Computed values

ScTe<sub>5</sub> (space group Cmcm) / rev-vdW-DF2 / ΔE<sub>f</sub> -0.47 eV/atom
LaIn<sub>5</sub> (space group Cmmm) / r2SCAN meta-GGA / magnetization M 0.00 μB per atom
Ca8As5Br (space group I-4) / the RPA on formation and cohesion (on r2SCAN's orbitals) (remark: from grey As) / formation energy E<sub>f</sub> at the RPA level -1.41 eV/atom
TaBO<sub>4</sub> (space group I4<sub>1</sub>/amd), (101)-oriented surface / r2SCAN meta-GGA / surface energy γ 1.00 J/m2
Lu<sub>6</sub>Ni<sub>2</sub>Sn (space group Immm), (110)-oriented surface, no spin / r2SCAN meta-GGA / vacuum work function 3.84 eV
Ba3Ge4P6 (space group P21/m) / r2SCAN meta-GGA / magnetization M 0.00 μB per atom
AuInSe2 (space group I-42m) / HSEsol / theoretical E<sub>g</sub>^dir 2.68 eV / calculated density 6.97 g/cm3 / energy relative to competing phases -11 meV/atom
GeV<sub>3</sub>O<sub>9</sub> (space group Cc) / r2SCAN+U / volume per atom 14.6 Å^3/atom
Nb3Mn3C (space group I41md) / r2SCAN meta-GGA / shear modulus 117 GPa / Young's modulus of elasticity 279 GPa
Ga2AlTe3 (space group C2/m) / a photovoltaic cell's simulation (drift-diffusion, with HSE06's gap and AMSET on r2SCAN's bands) / PCE under a 638 nm laser 28.54 % / FF under 638 nm laser irradiation 67 % / short-circuit current per unit incident power under 638 nm laser illumination 333 mA/W / PV cell open circuit voltage under laser light (λ = 638 nm) 1.29 V
SrCd<sub>2</sub>Cl<sub>6</sub> (space group P-31m) / r2SCAN+rVV10 / calculated density 3.59 g/cm3 / energy relative to competing phases 26 meV/atom / cohesive energy (E<sub>coh</sub>) 3.29 eV/atom
MAX-phase Ti<sub>2</sub>GaC, (0001)-oriented surface / r2SCAN meta-GGA / surface energy γ 2.27 J/m2
Sr<sub>4</sub>NiTaO<sub>8</sub> (space group Cmmm) / r2SCAN+U (remark: the magnetic order is undecided) / maximum magnetic moment on an individual atom 1.12 μ_B / spontaneous magnetization 0.06 T / magnetic energy difference ΔE = E<sub>other</sub> − E<sub>FM</sub> (lowest-energy other order) 0.0 meV per magnetic atom
BaCu<sub>4</sub>S<sub>4</sub> (space group I4/m) / HSE06 hybrid DFT / theoretical electronic band gap 0.00 eV
Li4Ca2MgSi2N6 (space group C2/m) / r2SCAN meta-GGA / bulk modulus 109 GPa
Ti<sub>3</sub>Ge (space group I-4) / r2SCAN meta-GGA (remark: the magnetic order is undecided) / magnetization M 0.00 μB per atom